## Rb₃KHg₂O₄ (Amm2)
PBE+D3(BJ) results
remark: doubtful: it includes the strain energy of another functional's geometry
E_mix (ref. K₂HgO₂ and Rb₂HgO₂, both I4/mmm): 6.052 meV/atom